Computed values

Ga₂Ca₂Sr₃ [No. 12] by r2SCAN meta-GGA => absolute value of the nuclear quadrupole coupling constant of gallium 28.7 MHz, highest NQR transition frequency for Ga 15.6 MHz
Au₆TiMg₅ [No. 71] by r2SCAN meta-GGA => asymmetry parameter η of the Ti EFG tensor 0.06
Y8CoIr2 [C2/m], 193Ir Mössbauer spectrum by r2SCAN meta-GGA => iridium quadrupole splitting Δ -2.05 mm/s, electric field gradient (EFG) Vzz at iridium nuclei -12.9 ×10²¹ V/m², asymmetry parameter η of the Ir EFG tensor 0.41
VRbP₂O₇ [No. 14] by r²SCAN+SOC => V orbital magnetic moment (spin quantization axis along [0.48 0 1]) -0.041 μ_B